Simulation summary

Formula & Symmetry & Method & Remark & Result \\
\hline
triclinic FeCo3F12 & P-1 & r2SCAN+U & - & D_calc 3.30 g/cm³; E_hull (compound itself excluded from the hull) 19 meV/atom \\
cubic Al5Ni6Zr2 & Pm-3 & r2SCAN meta-GGA & - & shear modulus of elasticity 90 GPa; elastic modulus (E) 229 GPa \\
tetragonal cobalt arsenide & I4/mmm & r2SCAN+rVV10 & - & net magnetization 0.0 μ_B/atom \\
triclinic SnAl2Mn & P1 & r2SCAN meta-GGA & - & volume 20 Å³ per atom \\
monoclinic CdMg2Te3 & Cc & HSE06 hybrid DFT & - & theoretical minimum direct band gap 2.71 eV; theoretical band gap with SOC 2.42 eV \\
rhombohedral Ba3Li16Te11 & R-3m & r2SCAN+rVV10 & - & net magnetization 0.0 μ_B/atom \\
cubic Rb3Y2As3O12 & Ia-3d & r2SCAN meta-GGA & - & volume 15 Å³ per atom \\
trigonal ordered BiTe0.5Se2.5 & P-3 & r2SCAN+rVV10 & - & theoretical minimum direct band gap 0.64 eV \\
trigonal Sn5AuGe & P3m1 & r2SCAN meta-GGA & - & formation enthalpy 0.0 eV per atom \\
tetragonal Y5N4 & I4/m & r2SCAN meta-GGA & - & net magnetization 0.0 μ_B/atom \\
monoclinic SiAs2S5 & C2 & r2SCAN+rVV10 & - & net magnetization 0.0 μ_B/atom \\
orthorhombic AlMn2YSmGe2Si & Amm2 & r2SCAN meta-GGA & 4f moments left out & maximum magnetic moment on an individual atom 3.63 μB; μ_0M_s 0.00 T; unsigned degree of spin polarisation at E_F 0.00 %; E(lowest non-FM order) − E(FM) -40 meV per magnetic atom \\